{"compound": "tetragonal AsGa4PSb2", "space_group": "I-4, #82", "system": "+0.5% strain applied along the [100] axis", "method": "PET-OMAD-S (machine-learned potential)", "elastic strain energy [meV per atom]": 0.120, "uniaxial stress (tension positive) [GPa]": 0.320}
{"compound": "trigonal AlBGaP3", "space_group": "P3m1, #156", "method": "DFT (PBEsol)", "electron band mass [m0]": 0.39}